At the r2SCAN level, Y10Tl4C3 (I4/mmm) shows a density of 6.88 g/cm³, an energy above competing phases of 49 meV/atom, a cohesive energy of 4.83 eV/atom and a states at Fermi level of 0.37 per eV per atom.

According to the study of adsorption in HSE06 (starting from r2SCAN's structures), D022 titanium trialuminide(1 1 2) (I4/mmm) has an adsorption energy of H by HSE06 of -0.65 eV.